HSE06 gives CoSnS3 (R3c) (spins ferromagnetic) a largest local magnetic moment (spin contribution) of 1.277 μB.

PBE predicts that CeOTe (P3m1) (biaxially strained by +1.6% in the (11-20) plane) has a largest local magnetic moment (spin contribution) of 0.157 μB, a strain energy of 1.276 meV atom⁻¹ and a mean in-plane stress (negative in compression) of 0.529 GPa.